First-principles data

With r²SCAN+rVV10, we obtain for Cs2RbCuWTeS4 (P21/m) a bulk modulus B0 of 14 GPa.

With r²SCAN+rVV10, we obtain for monoclinic Li3Zn2In3Se4S4 (P2_1/m, #11) a bulk modulus B0 of 38 GPa.

With r²SCAN, we obtain for hexagonal boron antimonide (P6_3mc, #186) a bulk modulus B0 of 105 GPa.

Calculations on rhombohedral Pt4Bi3Sb5 (R3, #146) with r²SCAN yield a bulk modulus B0 of 106 GPa.

With r²SCAN, we obtain for orthorhombic MgCu6Ga6 (Immm, #71) a bulk modulus B0 of 112 GPa.

With r²SCAN, we obtain for KBa3GeSe3 (I-43m) a bulk modulus B0 of 28 GPa.

With r²SCAN, we obtain for monoclinic TlFe7Sc15GeS32 (Cm, #8) a bulk modulus B0 of 75 GPa.

Calculations on Ba5Ga2 (Ibam) with GGA-PBEsol yield a bulk modulus B0 of 17 GPa.